Computed values

Hf₂CN in R3m, neutral C self-interstitial (Cᵢ), relative to the pure elements, supercell of 28 atoms / optB86b-vdW (remark: doubtful: it includes the strain energy of another functional's geometry) / formation energy 1.1 eV